Simulation summary

AlBiS2 in R-3m, No. 166, (11-20) facet, 7.0 Å film | r2SCAN+SOC | ionization potential: 5.05 eV
Ge3Si2 in I4_1/amd, No. 141, (001) facet, 20.9 Å film, hydrogen-capped | PBEsol | ionization potential: 4.52 eV
GaSF in P3m1, sheet, 2 layers | TASK (remark: doubtful) | ionization potential: 4.01 eV
K2SnBr4 in C2/m, (110) surface, 8.1 Å film | mBEEF | ionization potential: 6.29 eV